At the RPBE//rev-vdW-DF2 level, the Sc/Si-terminated ScSi(010) surface with a layer of adsorbed SiH (lattice parameters c < a < b) (1.16 nm² surface supercell) (remark: not checked against measurements; lies above a mixture of thinner and denser layers in rev-vdW-DF2) shows a ΔE$_f$ per adsorbate at 5.2 nm^-2 vs. SiH$_4$(g) and H$_2$(g), mean of -0.10 eV.